adsorbed BF2 on Ir(100) by rev-vdW-DF2 -> shortest bond from adsorbate B to surface Ir 2.08 Å, F-B bond length within the adsorbate 1.34 Å